First-principles data

| Crystal | System | Theory | Remark | Initial-state O 1s binding-energy shift (relative to its element's mean in the defect-free film) [eV] |
|---|---|---|---|---|
| low-density a-InGaZnO$_{4}$ model with ρ = 5.24 g·cm⁻³ | O atom (neighbours Ga at 1.87 Å (which has 4 O), Zn at 1.90 Å (4 O), Zn at 1.91 Å (4 O)), undefected host, quenched structure no. 4 | r2SCAN | not checked against measurements; a learned potential made the glass | -0.01 |